When the Va_{Pt}^{0} defect (next to 11 Pt and 1 Sb) in Pt8Sb (space group No. 139) (27-site supercell) is calculated with DFT-r2SCAN, the mean radial displacement of the defect's first coordination shell (positive outward) is -0.064 Å and the maximum atomic displacement in the host lattice is 0.146 Å.
We ran DFT-r2SCAN on a neutral Hf-on-Zr antisite (site 2 of 3) in Hf4Zr3C2N5 (space group P1) (42-atom cell) and found that its mean radial displacement of the defect's first coordination shell (positive outward) is -0.024 Å and its maximum atomic displacement in the host lattice is 0.029 Å.
We ran DFT-r2SCAN on the Ca_{Rb}^{0} defect in Rb2CaMgBi2 (space group No. 115) (24-site supercell) and found that its mean radial displacement of the defect's first coordination shell (positive outward) is -0.042 Å and its maximum atomic displacement in the host lattice is 0.148 Å.
We ran DFT-r2SCAN on a neutral Cd vacancy (site 6 of 8) in Cd8SSe7 (space group P3m1) (48-atom cell) and found that its mean radial displacement of the defect's first coordination shell (positive outward) is -0.185 Å and its maximum atomic displacement in the host lattice is 0.262 Å.
When the In_{Yb}^{0} defect in YbCoIn5 (space group No. 123) (28-site supercell) is calculated with DFT-r2SCAN, the mean radial displacement of the defect's first coordination shell (positive outward) is 0.001 Å and the maximum atomic displacement in the host lattice is 0.106 Å.
When the Va_{Bi}^{0} defect in Ti6PdBi (space group No. 200) (32-site supercell) is calculated with DFT-r2SCAN, the mean radial displacement of the defect's first coordination shell (positive outward) is -0.046 Å and the maximum atomic displacement in the host lattice is 0.046 Å.
When the Va_{Ge}^{0} defect (site 8 of 10) in Sn5Ge10Si (space group No. 156) (48-site supercell) is calculated with DFT-r2SCAN, the mean radial displacement of the defect's first coordination shell (positive outward) is -0.377 Å and the maximum atomic displacement in the host lattice is 0.421 Å.
We ran DFT-r2SCAN on the Va_{In}^{0} defect (site 2 of 2) in In4GaAlN6 (space group No. 146) (24-site supercell) and found that its mean radial displacement of the defect's first coordination shell (positive outward) is 0.310 Å and its maximum atomic displacement in the host lattice is 0.371 Å.